First-principles data

formula, space group, method, computed bandgap energy [eV]
trigonal Sc4SnTe7, No. 164, DFT-LDA, 0.19